Simulation summary

r2SCAN run on Ca2CuSi3 in Fmmm finished: bulk modulus = 73 GPa
r2SCAN run on Al4Ge2La2Pd in I4/mmm finished: resistivity times mean free path along worst axis = 57.7 ×10⁻¹⁶ Ω m²
r2SCAN run on Mg4PdRhSi2 in P-6m2 finished: formation energy = -0.5 eV per atom
r2SCAN run on Cu3Si in Pmmn finished: reflectance (450 nm) = 52 %, reflectance (550 nm) = 41 %, reflectance (633 nm) = 41 %, reflectance (650 nm) = 46 %